Fe1 O24 P6 V3 (R3)
functional: Boltzmann equation in r²SCAN+U
wave-like tunneling fraction of the lattice thermal conductivity at room temperature from the Boltzmann transport equation with r2SCAN+U: 45.12 %
average phonon linewidth-to-frequency ratio at room temperature from the Boltzmann transport equation with r2SCAN+U: 3.46 %